{"compound": "clean (100)-oriented TiN surface", "system": "surface Ti atom (bonded to H and 5 N; 0.1 Å below the adsorbate-free surface's top heavy atom) beside intact adsorbed SiH(NMe2)3, coverage 0.86 per nm²", "method": "PBEsol ΔSCF on r²SCAN+rVV10 geometries", "remark": "its lab check passed, but had no case like this", "EB(Ti 2p3/2) − EB(substrate Ti 2p3/2) [eV]": -0.02}